Calculated properties

formula & case & theory & remark & result \\
\hline
cyclo[CCHCH(O)CHCH]* + O* → cyclo[CCCHCH(O)CH]* + OH* on Rh(100) & - & harmonic transition-state theory on RPBE//rev-vdW-DF2 & - & log10 of the forward rate constant in s⁻¹ at 200 °C, per site at unit coverages 0.8; log10 of the forward rate constant in s⁻¹ at 300 °C, per site at unit coverages 2.9; log10 of the forward rate constant in s⁻¹ at 400 °C, per site at unit coverages 4.3; log10 of the reverse rate coefficient in s⁻¹ per surface site at 300 °C, for unit coverages of the reacting species 3.2 \\
reaction Ni(Me-amd)2* → Ni(Me-amd)* + Me-amd* on Al/Ni-terminated NiAl(110) precovered with 12.2 Al per nm² & 1.64 nm² cell, Me-amd: N,N'-dimethylacetamidinate & harmonic transition-state theory on optB88-vdW//rev-vdW-DF2 & the same calculation in rev-vdW-DF2 missed its lab check on clean surfaces' barriers; the surface itself rearranges; an adsorbed state may be short-lived; the barrier may be far too high, as the top wasn't joined to the reactant; no saddle, as the path falls straight to the products; may be too fast, as any rise to the separated fragments isn't counted; further bonds break past the saddle & log10(k_f/s⁻¹) at 200 °C 2.0; log10(k_f/s⁻¹) at 300 °C 3.5; log10(k_f/s⁻¹) at 400 °C 4.5 \\
reaction Mo(CH2CHCH2)Cp(CO)2* → MoCp(CO)2* + CH2CHCH2* on Mo(321) precovered with 6.6 CO per nm² & A = 1.67 nm² & harmonic transition-state theory on rev-vdW-DF2 & this method missed its lab check on clean surfaces' barriers; an adsorbate's ring lies on the surface, and has nearly left its metal; the barrier may be far too high, as the path may not begin at the reactant's lowest pose; the saddle is mainly another motion than the bond's breaking; may be too fast, as any rise to the separated fragments isn't counted & log10(k_f/s⁻¹) at 200 °C 5.2; log10(k_f/s⁻¹) at 300 °C 6.7; log10(k_f/s⁻¹) at 400 °C 7.7 \\
reaction H2O2* + Cl* → OOH* + HCl* on Ir(111) precovered with 7.8 Cl per nm² & A = 1.03 nm² & harmonic transition-state theory on RPBE//rev-vdW-DF2 & the layer rearranges into a higher form than its reference, and a lower one may exist; the barrier may be too high, as the path starts above the reactants' lowest state; the saddle has no imaginary mode on a rigid slab; the search may have missed a lower arrangement of the layer; the saddle is mainly another motion than the bond's breaking; may be too fast, as any rise to the separated fragments isn't counted; a reactant or product has no intact minimum & log10 of the forward rate constant in s⁻¹ at 200 °C, per site at unit coverages 0.4; log10 of the forward rate constant in s⁻¹ at 300 °C, per site at unit coverages 2.5; log10 of the forward rate constant in s⁻¹ at 400 °C, per site at unit coverages 4.0 \\
bond-breaking step SiH(CH3)3* → Si(CH3)3* + H* on oxygen-precovered ruthenium (0001), 9.8 O nm⁻² & A = 1.02 nm² & harmonic transition-state theory on rev-vdW-DF2 & this method missed its lab check on clean surfaces' barriers; may be too fast, as any rise to the separated fragments isn't counted & log10(k_f/s⁻¹) at 200 °C 9.4; log10(k_f/s⁻¹) at 300 °C 9.9; log10(k_f/s⁻¹) at 400 °C 10.2 \\
the reaction CHCHCC* → C2H2* + C2* on Al-terminated Ni2Al3(10-11) & - & harmonic transition-state theory on r²SCAN+rVV10//rev-vdW-DF2 & the same calculation in rev-vdW-DF2 missed its lab check on barriers & log10(k_f/s⁻¹) at 200 °C 0.2; log10(k_f/s⁻¹) at 300 °C 2.5; log10(k_f/s⁻¹) at 400 °C 4.2; log10 of the reverse rate coefficient in s⁻¹ per surface site at 300 °C, for unit coverages of the reacting species 4.4 \\
splitting of surface-bound SiH2I2 into adsorbed SiH2I and one iodine adatom on the silicon-terminated (10-12) face of TaSi2 precovered with 7.9 bromine atoms per square nanometer & A = 1.53 nm² & harmonic transition-state theory on optB88-vdW//rev-vdW-DF2 & the same calculation in rev-vdW-DF2 missed its lab check on clean surfaces' barriers; the surface itself rearranges; an adsorbed state may be short-lived; it may split as it lands; the layer has a lower arrangement that the search missed; the layer rearranges into a higher form than its reference, and a lower one may exist; may include a further rebuilding of the surface; only an estimate, as no saddle converged & log10(k_f/s⁻¹) at 200 °C -15.4; log10(k_f/s⁻¹) at 300 °C -10.6; log10(k_f/s⁻¹) at 400 °C -7.3 \\
NiSi(010) surface step CH3CH(CH2)NCHCH(ad) → CH3C(CH2)NCHCH(ad) + H(ad) (Ni/Si-terminated, cell edges b < a < c) & - & harmonic transition-state theory on r²SCAN+rVV10//rev-vdW-DF2 & the same calculation in rev-vdW-DF2 missed its lab check on barriers & log10(k_f/s⁻¹) at 200 °C 4.5; log10(k_f/s⁻¹) at 300 °C 6.0; log10(k_f/s⁻¹) at 400 °C 7.1; log10 of the reverse rate coefficient in s⁻¹ per surface site at 300 °C, for unit coverages of the reacting species 6.2 \\
the reaction AlH(N(CH3)2)* → Al(N(CH3)2)* + H* on Al/Cu-terminated θ-CuAl2(101) & - & harmonic transition-state theory on rev-vdW-DF2 & this method missed its lab check on barriers & log10(k_f/s⁻¹) at 200 °C 6.6; log10(k_f/s⁻¹) at 300 °C 7.8; log10(k_f/s⁻¹) at 400 °C 8.6; log10 of the reverse rate coefficient in s⁻¹ per surface site at 300 °C, for unit coverages of the reacting species 7.4 \\
reaction ZrCl4* + Al* → ZrCl3* + AlCl* on Al-terminated D023-ZrAl3(110) & - & harmonic transition-state theory on optB88-vdW//rev-vdW-DF2 & the same calculation in rev-vdW-DF2 missed its lab check on barriers; the saddle is only one stage's, and another may be higher; the barrier may be too low, as DFT didn't follow the whole path; DFT didn't follow the whole path & log10 of the forward rate constant in s⁻¹ at 200 °C, per site at unit coverages 1.4; log10 of the forward rate constant in s⁻¹ at 300 °C, per site at unit coverages 3.4; log10 of the forward rate constant in s⁻¹ at 400 °C, per site at unit coverages 4.8; log10 of the reverse rate coefficient in s⁻¹ per surface site at 300 °C, for unit coverages of the reacting species 9.4 \\
splitting of Al(C2H5)Cl2* into AlCl2* + C2H5* on the mixed aluminum/ruthenium-terminated RuAl(110) surface & - & harmonic transition-state theory on rev-vdW-DF2 & this method missed its lab check on barriers & log10(k_f/s⁻¹) at 200 °C 8.6; log10(k_f/s⁻¹) at 300 °C 9.3; log10(k_f/s⁻¹) at 400 °C 9.9; log10 of the reverse rate coefficient in s⁻¹ per surface site at 300 °C, for unit coverages of the reacting species 9.4; log₁₀ of the surface reaction probability per collision from the gas phase at 300 °C 0.0 \\
the reaction HfI2* → HfI* + I* on Hf/N-terminated HfN(100) & - & harmonic transition-state theory on rev-vdW-DF2 & this method missed its lab check on barriers; the saddle has no imaginary mode on a rigid slab & log10(k_f/s⁻¹) at 200 °C 3.5; log10(k_f/s⁻¹) at 300 °C 5.1; log10(k_f/s⁻¹) at 400 °C 6.2; log10 of the reverse rate coefficient in s⁻¹ per surface site at 300 °C, for unit coverages of the reacting species 11.1 \\